DFT results

4H-SiC [P63mc], Cl on C's site next to N on C's site, 4H polytype, charge -1, spin 1/2, on the hexagonal site of C and the hexagonal site of C, about C1 symmetry, nucleus: Cl with 2 Si at 2.14 to 2.43 Å, part of the defect, 2.43 Å from the atom with the most spin by HSE06 → eQV_zz/h for ³⁵Cl -23.2 MHz, EFG asymmetry parameter η 0.57, spin density integrated over the atom's Voronoi cell 0.020 electrons, net s-electron spin within the atom's projector augmented-wave sphere 0.004 electrons, net p-electron spin within the atom's projector augmented-wave sphere 0.012 electrons, d contribution to the site's PAW-sphere spin magnetisation 0.001 electrons